{"compound": "NbMoTe", "space_group": "P4/nmm", "method": "vdW-DF-cx", "ΔE_f [eV/atom]": -0.2}
{"compound": "BeWN2", "space_group": "R3m", "method": "r2SCAN", "calculated minimum direct band gap [eV]": 1.49}